Simulation summary

compound & space group & system & functional & nearest-neighbor K-O distance (charge state +1) [Å] \\
\hline
orthorhombic strontium bismuth tantalum oxide & Cmc21, No. 36 & interstitial potassium atom & r²SCAN & 2.50 \\